NbCu2 (I4/mmm); r²SCAN; resistivity ρ at 300 K: 18.3 μΩ cm
zinc-blende SiGe (F-43m), +1.2% equibiaxial strain in (110); r²SCAN; theoretical density: 3.852 g/cm³; average nearest-neighbor distance: 2.409 Å; shortest Ge–neighbor distance in the first coordination shell: 2.409 Å; distance from germanium to the furthest atom in its first coordination sphere: 2.423 Å; lattice strain Δd/d0 of the (110) planes: -0.478 %